Calculated properties

magnesium yttrium gallium oxide (MgYGaO4) [Imma, orthorhombic]; r2SCAN (remark: doubtful); hole effective mass (harmonic mean over directions) 1.511 m_0
ordered Mg0.2Cd0.8S0.2Se0.8 [Imm2, orthorhombic]; PBEsol; hole effective mass (harmonic mean over directions) 0.250 m_0; arithmetic mean of the Voigt and Reuss shear moduli 15.75 GPa; Hill-averaged Young's modulus 42.98 GPa; Hill-averaged Poisson ratio 0.364; longitudinal wave velocity of the polycrystalline aggregate 3.816 km s⁻¹